DFT results

Task: estimate the SevenNet-l3i5 (machine-learned potential) result for Sc2AlBi3 (space group P-6m2).
Answer: formation energy per atom -0.3 eV/atom

Q: What does PBE give for TaNb3Co8 (space group P-4m2) (remark: doubtful: it includes the strain energy of another functional's geometry)?
A: The formation energy per atom is -0.1 eV/atom.

Task: estimate the PW91 result for PZT 50/50 (space group R3m) (remark: doubtful: it includes the strain energy of another functional's geometry).
Answer: formation energy per atom -2.4 eV/atom

Q: What does PBEsol give for Hf4AlN3 (space group P63/mmc)?
A: The formation energy per atom is -1.6 eV/atom.

Task: estimate the MACE-MPA-0 (machine-learned potential) result for PbSrNb2O6 (space group P4/mmm).
Answer: formation energy per atom -2.5 eV/atom

Q: What does PBEsol give for SnPbGe2 (space group Cm)?
A: The formation energy per atom is 0.2 eV/atom.

Q: What does PBE give for RuSi2 (space group I4/mmm)?
A: The formation energy per atom is -0.2 eV/atom.
When RuSi2 (phase not stated) is measured, the formation enthalpy is -16 kcal/mol (298 K).

Task: estimate the PBEsol result for Pb3SiGe4 (space group P3m1) (remark: doubtful: it includes the strain energy of another functional's geometry).
Answer: formation energy per atom 0.2 eV/atom

Q: What does PBEsol give for IrCuAl4 (space group P4/mmm)?
A: The formation energy per atom is -0.3 eV/atom.

Task: estimate the PET-OMat-S (machine-learned potential) result for MnFe2CoPd2 (space group P2/m).
Answer: formation energy per atom 0.0 eV/atom

Q: What does PBE give for BiSmCuO4 (space group I4mm)?
A: The formation energy per atom is -1.7 eV/atom.

Q: What does LDA give for SiCO4 (space group C2)?
A: The formation energy per atom is -2.1 eV/atom.

Task: estimate the r²SCAN result for NaVS2 (space group P-3m1) (remark: doubtful: it includes the strain energy of another functional's geometry).
Answer: formation energy per atom -1.3 eV/atom

Task: estimate the r²SCAN result for In2Ga2P2SbAs (space group P1).
Answer: formation energy per atom -0.3 eV/atom

Task: estimate the MACE-MPA-0+D3(BJ) (machine-learned potential) result for Hg2ZnSTe2 (space group P3m1).
Answer: formation energy per atom -0.2 eV/atom

Task: estimate the PBEsol result for Co6Al2C (space group P4/mmm).
Answer: formation energy per atom -0.3 eV/atom

Q: What does PET-OMat-S (machine-learned potential) give for dicobalt boride (space group I4/mcm)?
A: The formation energy per atom is -0.3 eV/atom.

Q: What does PBEsol give for Mo3CrN4 (space group P-3m1)?
A: The formation energy per atom is -0.6 eV/atom.

Task: estimate the PBE+D3 result for HgMgSeTe (space group R3m).
Answer: formation energy per atom -0.5 eV/atom

Task: estimate the SevenNet-l3i5 (machine-learned potential) result for AgCu2Sn (space group R3m).
Answer: formation energy per atom 0.1 eV/atom

Task: estimate the r2SCAN+rVV10 result for PbCaTi2O6 (space group P4/mmm).
Answer: formation energy per atom -3.0 eV/atom

Task: estimate the PET-OMat-S (machine-learned potential) result for In3BAs3Bi (space group Amm2).
Answer: formation energy per atom 0.2 eV/atom

Q: What does PBE give for Li6NBr3 (space group I4/m) (relaxed from I4/m)?
A: The formation energy per atom is -1.1 eV/atom.

Task: estimate the r2SCAN+D3(BJ) result for Ag3CuIn8 (space group C222) (remark: doubtful: it includes the strain energy of another functional's geometry).
Answer: formation energy per atom 0.0 eV/atom

Task: estimate the PBE result for SrCaTi2O6 (space group Fm-3m).
Answer: formation energy per atom -3.1 eV/atom

Task: estimate the r2SCAN+SOC result for CuAu2Sb2 (space group I4/mmm) (remark: doubtful: it includes the strain energy of another functional's geometry).
Answer: formation energy per atom 0.4 eV/atom

Q: What does rSCAN give for germanium dioxide (space group I-4m2) (remark: doubtful: it includes the strain energy of another functional's geometry)?
A: The formation energy per atom is -1.8 eV/atom.
Measurements on GeO2 (phase not stated) find a formation enthalpy of -538 kJ/mol (298 K).

Task: estimate the optB86b-vdW result for Rb4PCl (space group P-6m2) (remark: doubtful: it includes the strain energy of another functional's geometry).
Answer: formation energy per atom -0.8 eV/atom

Q: What does PBE give for Mg3Mn2In (space group Fd-3m)?
A: The formation energy per atom is 0.1 eV/atom.

Task: estimate the PBE result for YBO3 (space group R-3c).
Answer: formation energy per atom -2.2 eV/atom

Task: estimate the SevenNet-l3i5 (machine-learned potential) result for TiCoNiSi6 (space group Imm2).
Answer: formation energy per atom -0.4 eV/atom

Task: estimate the PBE result for CdZnSi2O6 (space group R3).
Answer: formation energy per atom -2.0 eV/atom